Simulation summary

According to r²SCAN, tin-doped GaSb (F-43m) with a dopant concentration of 5.5×10²⁰ atoms/cm³ (3.12% of the gallium replaced) (neutral dopants in a periodic supercell, lattice constants fixed at the undoped r2SCAN+rVV10 values, without SOC) (remark: the same calculation in HSE06 missed its lab check) has a theoretical E<sub>g</sub>(charged) − E<sub>g</sub>(neutral) for the undoped host with as many extra electrons in jellium of 0.000 eV. At the TASK on r²SCAN geometries level, beryllium-doped InSb (F-43m) with a dopant concentration of 2.3×10²⁰ atoms/cm³ (1.56% of the indium replaced) (neutral dopants in a periodic supercell, lattice constants fixed at the undoped r2SCAN+rVV10 values, without SOC) (remark: the same calculation in HSE06 missed its lab check) shows a theoretical shift in band-gap energy when the undoped host is given as many holes, balanced by a uniform negative background charge of 0.002 eV, a shift of the absorption edge to higher energy in the dopant-free host with the same number of holes in jellium of 0.272 eV, a hole effective mass from the plasma frequency (undoped host in jellium, same p) of 0.353 m₀ and an unscreened plasma energy of the undoped host at the same hole concentration with a jellium background of 0.938 eV. At the HSE06 on r²SCAN geometries level, α-Ga<sub>2</sub>O<sub>3</sub> (R-3c) doped with Hf on 3.12% of the Ga sites (1.3×10²¹ cm⁻³) (periodic dopants in the neutral charge state, lattice vectors of the r2SCAN-relaxed undoped host, spin-orbit effects omitted) (remark: this method missed its lab check) shows a theoretical E<sub>g</sub>(charged) − E<sub>g</sub>(neutral) for the undoped host with as many extra electrons in jellium of -0.138 eV, a conductivity effective mass of the undoped host with an equal electron concentration in jellium of 0.411 m₀ and an unscreened plasma frequency of the undoped host with the same number of electrons in a jellium background of 2.08 eV. According to HSE06 on r²SCAN geometries, GaAlAs<sub>2</sub> (space group P-4m2) in which Mg replaces 6.25% of the Al atoms (6.8×10²⁰ cm⁻³) (atomically ordered alloy, neutral dopants on a regular lattice, r2SCAN cell of the dopant-free crystal, SOC off) (remark: this method missed its lab check) has a theoretical shift in band-gap energy when the undoped host is given as many holes, balanced by a uniform negative background charge of -0.014 eV, a shift of the absorption edge to higher energy in the dopant-free host with the same number of holes in jellium of 0.247 eV, a hole effective mass from the plasma frequency (undoped host in jellium, same p) of 0.468 m₀ and an unscreened plasma energy of the undoped host at the same hole concentration with a jellium background of 1.42 eV. According to r²SCAN, BAs:Si (F-43m, [Si] = 2.3×10²¹ cm⁻³, 6.25% of the B sublattice) (periodic dopants in the neutral charge state, lattice vectors of the r2SCAN-relaxed undoped host, spin-orbit effects omitted) (remark: the same calculation in HSE06 missed its lab check) has a theoretical E<sub>g</sub>(charged) − E<sub>g</sub>(neutral) for the undoped host with as many extra electrons in jellium of -0.019 eV, a conductivity effective mass of the undoped host with an equal electron concentration in jellium of 0.404 m₀ and an unscreened plasma frequency of the undoped host with the same number of electrons in a jellium background of 2.79 eV. At the LAK on r²SCAN geometries level, α-Ga2O3 (R-3c) with H on 2.08% of the O sites (1.3×10²¹ cm⁻³) (periodic array of neutral dopants, at the undoped r2SCAN lattice, no spin-orbit coupling) (remark: the same calculation in HSE06 missed its lab check) shows a theoretical E<sub>g</sub>(charged) − E<sub>g</sub>(neutral) for the undoped host with as many extra electrons in jellium of -0.014 eV, a conductivity effective mass of the undoped host with an equal electron concentration in jellium of 0.438 m₀ and an unscreened plasma frequency of the undoped host with the same number of electrons in a jellium background of 2.02 eV. According to LAK on r²SCAN geometries, AlSb (F-43m) with Cd on 1.56% of the Al sites (2.7×10²⁰ cm⁻³) (periodic array of neutral dopants, at the undoped r2SCAN+rVV10 lattice, no spin-orbit coupling) (remark: the same calculation in HSE06 missed its lab check) has a theoretical shift in band-gap energy when the undoped host is given as many holes, balanced by a uniform negative background charge of 0.007 eV, a hole effective mass from the plasma frequency (undoped host in jellium, same p) of 0.406 m₀ and an unscreened plasma energy of the undoped host at the same hole concentration with a jellium background of 0.954 eV. At the TASK on r²SCAN geometries level, BAs (F-43m) with Ge on 6.25% of the As sites (2.3×10²¹ cm⁻³) (periodic array of neutral dopants, at the undoped r2SCAN lattice, no spin-orbit coupling) (remark: the same calculation in HSE06 missed its lab check) shows a theoretical shift in band-gap energy when the undoped host is given as many holes, balanced by a uniform negative background charge of 0.039 eV, a hole effective mass from the plasma frequency (undoped host in jellium, same p) of 0.343 m₀ and an unscreened plasma energy of the undoped host at the same hole concentration with a jellium background of 3.03 eV. According to TASK on r²SCAN geometries, zinc-doped InSb (F-43m) with a dopant concentration of 4.5×10²⁰ atoms/cm³ (3.12% of the indium replaced) (neutral dopants in a periodic supercell, lattice constants fixed at the undoped r2SCAN+rVV10 values, without SOC) (remark: the same calculation in HSE06 missed its lab check) has a theoretical shift in band-gap energy when the undoped host is given as many holes, balanced by a uniform negative background charge of 0.004 eV, a shift of the absorption edge to higher energy in the dopant-free host with the same number of holes in jellium of 0.410 eV, a hole effective mass from the plasma frequency (undoped host in jellium, same p) of 0.364 m₀ and an unscreened plasma energy of the undoped host at the same hole concentration with a jellium background of 1.31 eV. At the r²SCAN level, rutile GeO<sub>2</sub> (P42/mnm) with Cl at 3.12% of the O positions and a dopant density of 2.2 × 10²¹ /cm³ (periodic dopants in the neutral charge state, lattice vectors of the r2SCAN-relaxed undoped host, spin-orbit effects omitted) (remark: the same calculation in HSE06 missed its lab check) shows a theoretical E<sub>g</sub>(charged) − E<sub>g</sub>(neutral) for the undoped host with as many extra electrons in jellium of 0.002 eV, an increase in the optical gap ΔE<sub>g</sub>,opt (undoped host, equal electron density in jellium) of 1.876 eV, a conductivity effective mass of the undoped host with an equal electron concentration in jellium of 0.556 m₀ and an unscreened plasma frequency of the undoped host with the same number of electrons in a jellium background of 2.36 eV. According to LAK on r²SCAN geometries, AlP (F-43m) with Zn on 3.12% of the Al sites (7.6×10²⁰ cm⁻³) (periodic array of neutral dopants, at the undoped r2SCAN lattice, no spin-orbit coupling) (remark: the same calculation in HSE06 missed its lab check) has a theoretical shift in band-gap energy when the undoped host is given as many holes, balanced by a uniform negative background charge of 0.025 eV, a hole effective mass from the plasma frequency (undoped host in jellium, same p) of 0.674 m₀ and an unscreened plasma energy of the undoped host at the same hole concentration with a jellium background of 1.25 eV. At the LAK on r²SCAN+rVV10 geometries level, Cl-substituted γ-InSe (R3m, 3.12% Cl on the Se site, 5.3×10²⁰ cm⁻³) (bulk layered crystal, ordered array of neutral dopants, site bonded to 3 In in the upper half of its layer (along z), undoped r2SCAN+rVV10 lattice, no SOC) (remark: the same calculation in HSE06 missed its lab check) shows a theoretical E<sub>g</sub>(charged) − E<sub>g</sub>(neutral) for the undoped host with as many extra electrons in jellium of 0.000 eV. According to r²SCAN, carbon-doped InSb (F-43m) with a dopant concentration of 9.0×10²⁰ atoms/cm³ (6.25% of the antimony replaced) (neutral dopants in a periodic supercell, lattice constants fixed at the undoped r2SCAN+rVV10 values, without SOC) (remark: the same calculation in HSE06 missed its lab check) has a theoretical shift in band-gap energy when the undoped host is given as many holes, balanced by a uniform negative background charge of 0.008 eV, a shift of the absorption edge to higher energy in the dopant-free host with the same number of holes in jellium of 0.621 eV, a hole effective mass from the plasma frequency (undoped host in jellium, same p) of 0.404 m₀ and an unscreened plasma energy of the undoped host at the same hole concentration with a jellium background of 1.75 eV. At the r²SCAN level, Al-substituted cubic ZnS (F-43m) ([Al] = 4.0×10²⁰ cm⁻³, 1.56% of Zn sites) (periodic dopants in the neutral charge state, lattice vectors of the r2SCAN-relaxed undoped host, spin-orbit effects omitted) (remark: the same calculation in HSE06 missed its lab check) shows a theoretical E<sub>g</sub>(charged) − E<sub>g</sub>(neutral) for the undoped host with as many extra electrons in jellium of -0.009 eV, an increase in the optical gap ΔE<sub>g</sub>,opt (undoped host, equal electron density in jellium) of 0.786 eV, a conductivity effective mass of the undoped host with an equal electron concentration in jellium of 0.359 m₀ and an unscreened plasma frequency of the undoped host with the same number of electrons in a jellium background of 1.24 eV. According to r²SCAN, beryllium-doped GaSb (F-43m) with a dopant concentration of 2.7×10²⁰ atoms/cm³ (1.56% of the gallium replaced) (neutral dopants in a periodic supercell, lattice constants fixed at the undoped r2SCAN+rVV10 values, without SOC) (remark: the same calculation in HSE06 missed its lab check) has a theoretical shift in band-gap energy when the undoped host is given as many holes, balanced by a uniform negative background charge of 0.000 eV, a shift of the absorption edge to higher energy in the dopant-free host with the same number of holes in jellium of 0.308 eV, a hole effective mass from the plasma frequency (undoped host in jellium, same p) of 0.305 m₀ and an unscreened plasma energy of the undoped host at the same hole concentration with a jellium background of 1.12 eV.